Q: What does DFT-r2SCAN give for Mg₄Ti₂O₃N₃ [P3̄m1, no. 164]?
A: The ratio of the second-greatest to the greatest of the three principal plasma energies is 1, the share of sunlight that a flat surface absorbs is 71 %, the transmittance of daylight through a film 200 nm thick is 3 %, the plasmonic quality −ε1/ε2 at 555 nm is 0.00, the reflectance at 555 nm is 19 % and the contrast of the reflectance between polarisations at 555 nm is 12 points.

Q: What does DFT-r2SCAN give for the yttrium zirconium nitride YZr₆N₈ [Fm3̄m, no. 225]?
A: The ratio of the second-greatest to the greatest of the three principal plasma energies is 1, the share of sunlight that a flat surface absorbs is 49 %, the transmittance of daylight through a film 200 nm thick is 6 %, the plasmonic quality −ε1/ε2 at 555 nm is 0.00, the reflectance at 555 nm is 11 % and the contrast of the reflectance between polarisations at 555 nm is 0 points.

Task: estimate the DFT-r2SCAN result for the zirconium nitride Zr₃N₂ [Immm, no. 71].
Answer: ratio of the second-greatest to the greatest of the three principal plasma energies 0.66, share of sunlight that a flat surface absorbs 43 %, transmittance of daylight through a film 10 nm thick 23 %, plasmonic quality −ε1/ε2 at 633 nm 0.05, reflectance at 633 nm 58 % and contrast of the reflectance between polarisations at 633 nm 9 points

Task: estimate the DFT-r2SCAN result for the calcium yttrium bismuth selenide Ca₂Y₆BiSe₇ [Fm3̄m, no. 225].
Answer: ratio of the second-greatest to the greatest of the three principal plasma energies 1, share of sunlight that a flat surface absorbs 56 %, transmittance of daylight through a film 10 nm thick 74 %, plasmonic quality −ε1/ε2 at 633 nm 0.03, reflectance at 633 nm 25 % and contrast of the reflectance between polarisations at 633 nm 0 points

Q: What does DFT-r2SCAN give for the platinum telluride PtTe₈ [Fmmm, no. 69]?
A: The ratio of the second-greatest to the greatest of the three principal plasma energies is 0.91, the share of sunlight that a flat surface absorbs is 29 %, the transmittance of daylight through a film 10 nm thick is 20 %, the plasmonic quality −ε1/ε2 at 633 nm is 0.65, the reflectance at 633 nm is 72 % and the contrast of the reflectance between polarisations at 633 nm is 21 points.

Task: estimate the DFT-r2SCAN result for the strontium cobalt boride SrCo₁₂B₆ [R3̄m, no. 166].
Answer: ratio of the second-greatest to the greatest of the three principal plasma energies 1, share of sunlight that a flat surface absorbs 39 %, transmittance of daylight through a film 10 nm thick 23 %, plasmonic quality −ε1/ε2 at 633 nm 0.17, reflectance at 633 nm 58 % and contrast of the reflectance between polarisations at 633 nm 1 points

Q: What does DFT-r2SCAN give for LuTiN2 [R-3m]?
A: The ratio of the second-greatest to the greatest of the three principal plasma energies is 0.95, the share of sunlight that a flat surface absorbs is 50 %, the transmittance of daylight through a film 10 nm thick is 66 %, the plasmonic quality −ε1/ε2 at 633 nm is 0.00, the reflectance at 633 nm is 22 % and the contrast of the reflectance between polarisations at 633 nm is 3 points.

Task: estimate the DFT-r2SCAN result for intermetallic TaZn₂Ga [P4/mmm, no. 123].
Answer: ratio of the second-greatest to the greatest of the three principal plasma energies 1, share of sunlight that a flat surface absorbs 49 %, transmittance of daylight through a film 10 nm thick 25 %, plasmonic quality −ε1/ε2 at 633 nm 0.00, reflectance at 633 nm 43 % and contrast of the reflectance between polarisations at 633 nm 5 points

Task: estimate the DFT-r2SCAN result for intermetallic Ca₅Ni₂In [I4/mcm, no. 140].
Answer: ratio of the second-greatest to the greatest of the three principal plasma energies 1, share of sunlight that a flat surface absorbs 39 %, transmittance of daylight through a film 10 nm thick 35 %, plasmonic quality −ε1/ε2 at 633 nm 0.53, reflectance at 633 nm 60 % and contrast of the reflectance between polarisations at 633 nm 2 points

Q: What does DFT-r2SCAN give for WB4 [P63/mmc]?
A: The ratio of the second-greatest to the greatest of the three principal plasma energies is 0.47, the share of sunlight that a flat surface absorbs is 50 %, the transmittance of daylight through a film 10 nm thick is 25 %, the plasmonic quality −ε1/ε2 at 350 nm is 0.00, the reflectance at 350 nm is 37 % and the contrast of the reflectance between polarisations at 350 nm is 5 points.

Task: estimate the r2SCAN+rVV10 result for the lithium bismuth telluride LiBi₃Te₂ [R3̄m, no. 166] (remark: only rough, in a semimetal).
Answer: ratio of the second-greatest to the greatest of the three principal plasma energies 1

Q: What does DFT-r2SCAN give for the yttrium scandium selenide YSc₆Se₈ [P6₃mc, no. 186]?
A: The ratio of the second-greatest to the greatest of the three principal plasma energies is 1, the share of sunlight that a flat surface absorbs is 59 %, the transmittance of daylight through a film 10 nm thick is 78 %, the plasmonic quality −ε1/ε2 at 633 nm is 0.09, the reflectance at 633 nm is 29 % and the contrast of the reflectance between polarisations at 633 nm is 10 points.

Q: What does DFT-r2SCAN give for the calcium yttrium arsenide Ca₃Y₂As₃ [P6₃/mcm, no. 193]?
A: The ratio of the second-greatest to the greatest of the three principal plasma energies is 0.55, the share of sunlight that a flat surface absorbs is 64 %, the transmittance of daylight through a film 10 nm thick is 40 %, the plasmonic quality −ε1/ε2 at 555 nm is 0.00, the reflectance at 555 nm is 36 % and the contrast of the reflectance between polarisations at 555 nm is 1 points.

Task: estimate the r2SCAN+rVV10 result for In₂SbTe [R3̄m, no. 166].
Answer: ratio of the second-greatest to the greatest of the three principal plasma energies 1, share of sunlight that a flat surface absorbs 41 %, transmittance of daylight through a film 10 nm thick 11 %, plasmonic quality −ε1/ε2 at 532 nm 0.21, reflectance at 532 nm 67 % and contrast of the reflectance between polarisations at 532 nm 0 points

Task: estimate the DFT-r2SCAN result for Rh2Ir [Immm].
Answer: ratio of the second-greatest to the greatest of the three principal plasma energies 0.92, share of sunlight that a flat surface absorbs 18 %, transmittance of daylight through a film 10 nm thick 9 %, plasmonic quality −ε1/ε2 at 633 nm 0.93, reflectance at 633 nm 80 % and contrast of the reflectance between polarisations at 633 nm 1 points

Q: What does DFT-r2SCAN give for the copper germanide Cu₂Ge [P6̄2m, no. 189]?
A: The ratio of the second-greatest to the greatest of the three principal plasma energies is 0.75, the share of sunlight that a flat surface absorbs is 26 %, the transmittance of daylight through a film 10 nm thick is 22 %, the plasmonic quality −ε1/ε2 at 633 nm is 0.76, the reflectance at 633 nm is 73 % and the contrast of the reflectance between polarisations at 633 nm is 14 points.

Task: estimate the r2SCAN+rVV10 result for SnBi6Sb2Se [R3m] (remark: only rough, in a semimetal).
Answer: ratio of the second-greatest to the greatest of the three principal plasma energies 0.97

Q: What does DFT-r2SCAN give for L12 Ni₃Cu?
A: The ratio of the second-greatest to the greatest of the three principal plasma energies is 1, the share of sunlight that a flat surface absorbs is 28 %, the transmittance of daylight through a film 200 nm thick is 0.00 %, the plasmonic quality −ε1/ε2 at 555 nm is 0.67, the reflectance at 555 nm is 64 % and the contrast of the reflectance between polarisations at 555 nm is 0 points.

Task: estimate the DFT-r2SCAN result for the lithium boride LiB₄ [Immm, no. 71].
Answer: ratio of the second-greatest to the greatest of the three principal plasma energies 0.55, share of sunlight that a flat surface absorbs 32 %, transmittance of daylight through a film 10 nm thick 38 %, plasmonic quality −ε1/ε2 at 350 nm 0.24, reflectance at 350 nm 45 % and contrast of the reflectance between polarisations at 350 nm 77 points

Task: estimate the DFT-r2SCAN result for intermetallic PdAl₄ [Ccce, no. 68].
Answer: ratio of the second-greatest to the greatest of the three principal plasma energies 0.94, share of sunlight that a flat surface absorbs 23 %, transmittance of daylight through a film 10 nm thick 19 %, plasmonic quality −ε1/ε2 at 350 nm 1.08, reflectance at 350 nm 70 % and contrast of the reflectance between polarisations at 350 nm 9 points

Q: What does DFT-r2SCAN give for intermetallic Cd₂In₃ [I4̄3d, no. 220]?
A: The ratio of the second-greatest to the greatest of the three principal plasma energies is 1, the share of sunlight that a flat surface absorbs is 13 %, the transmittance of daylight through a film 10 nm thick is 21 %, the plasmonic quality −ε1/ε2 at 633 nm is 2.17, the reflectance at 633 nm is 87 % and the contrast of the reflectance between polarisations at 633 nm is 0 points.

Task: estimate the DFT-r2SCAN result for intermetallic LiGa₂ [Imma, no. 74].
Answer: ratio of the second-greatest to the greatest of the three principal plasma energies 0.89, share of sunlight that a flat surface absorbs 38 %, transmittance of daylight through a film 10 nm thick 19 %, plasmonic quality −ε1/ε2 at 300 nm 1.15, reflectance at 300 nm 67 % and contrast of the reflectance between polarisations at 300 nm 13 points

Task: estimate the DFT-r2SCAN result for intermetallic BaAg₃ [Pmma, no. 51].
Answer: ratio of the second-greatest to the greatest of the three principal plasma energies 0.81, share of sunlight that a flat surface absorbs 33 %, plasmonic quality −ε1/ε2 at 1064 nm 0.53, reflectance at 1064 nm 72 % and contrast of the reflectance between polarisations at 1064 nm 10 points

Task: estimate the DFT-r2SCAN result for In2AlO2 [P-3m1].
Answer: ratio of the second-greatest to the greatest of the three principal plasma energies 1, share of sunlight that a flat surface absorbs 28 %, transmittance of daylight through a film 10 nm thick 66 %, plasmonic quality −ε1/ε2 at 633 nm 6.76, reflectance at 633 nm 66 % and contrast of the reflectance between polarisations at 633 nm 87 points